Calculations on SnHfSi$_2$O$_8$ (space group #156) with revTPSS yield a harmonic mean of the directional hole effective masses of 2.198 m0.
Calculations on KLaTi2O6 (space group Fm-3m) with DFT (PBE) (remark: doubtful) yield a harmonic mean of the directional hole effective masses of 1.274 m0, a single-crystal elastic constant C11 of 319.4 GPa, a Poisson's ratio (Voigt–Reuss–Hill average) of 0.253 and a polycrystalline longitudinal sound velocity of 7.902 km s⁻¹.
Calculations on B$_2$O$_3$ (space group #167) (+3% biaxial strain in the (0001) plane, other dimensions held) with rev-vdW-DF2 (remark: doubtful) yield a harmonic mean of the directional hole effective masses of 2.089 m0.
Calculations on MgZn$_2$Se$_3$ (space group #156) with PBEsol+D3(BJ) yield a harmonic mean of the directional hole effective masses of 0.278 m0.
Calculations on anatase TiO2 (space group I41/amd) with optB86b-vdW yield a harmonic mean of the directional hole effective masses of 1.437 m0. Measurements on it find a hole mass of 0.8 m_e (anatase, 298 K).
With GLLB-SC, we obtain for zinc-blende InP a harmonic mean of the directional hole effective masses of 0.173 m0. In the lab, InP (F-43m) shows a hole mass of 0.42 m_e (density-of-states).
Calculations on grattarolaite (Fe3PO7) (space group R3m) (+1.2% biaxial strain in the (0001) plane) with DFT (PBE) (remark: not the ground state; doubtful) yield a harmonic mean of the directional hole effective masses of 2.471 m0.
With DFT (PBE), we obtain for Pb$_6$SeTe$_5$ (space group #12) (+2.4% biaxial strain in the (100) plane, other dimensions held) (remark: doubtful) a harmonic mean of the directional hole effective masses of 0.148 m0.